Computed values

Within r²SCAN, In5Si2 (space group No. 164) is found to have a magnetic moment of 0.00 μB/atom. Re2MoNaO6 (space group No. 1) was studied in r²SCAN, where its magnetic moment equals 0.00 μB/atom. Within r²SCAN, HgBa2Sb2 (space group No. 72) is found to have a magnetic moment of 0.00 μB/atom. NiRhAs (space group P4/nmm) was studied in r²SCAN, where its magnetic moment equals 0.00 μB/atom. Within r²SCAN, Sc5C3As (space group No. 58) (remark: the magnetic order is undecided) is found to have a magnetic moment of 0.03 μB/atom. NbMn2Co3B3 (space group Pmma) was studied in r²SCAN, where its magnetic moment equals 1.01 μB/atom. Zr3C (space group No. 194) was studied in r²SCAN, where its magnetic moment equals 0.00 μB/atom. Within r²SCAN, AgCu2Mg (space group No. 148) is found to have a magnetic moment of 0.00 μB/atom. VCeO4 (space group No. 12) was studied in HSE06 (remark: the magnetic order is undecided), where its magnetic moment equals 0.17 μB/atom. Within r²SCAN, ZrReSi (space group P4/nmm) (remark: the magnetic order is undecided) is found to have a magnetic moment of 0.10 μB/atom. Within r²SCAN+rVV10, Ga2S9 (space group No. 41) is found to have a magnetic moment of 0.00 μB/atom. Within r²SCAN+rVV10, Ni3P (space group No. 86) is found to have a magnetic moment of 0.00 μB/atom. Within r²SCAN+rVV10, Zn (space group P6/mmm) is found to have a magnetic moment of 0.00 μB/atom. Within r²SCAN+U+rVV10, Sn2Mn2O5 (space group No. 14) is found to have a magnetic moment of 0.00 μB/atom. Fe2MoO6 (space group Cmc21) was studied in HSE06, where its magnetic moment equals 0.00 μB/atom. IrSn2O6 (space group No. 31) was studied in r²SCAN+rVV10 (remark: the magnetic order is undecided), where its magnetic moment equals 0.02 μB/atom.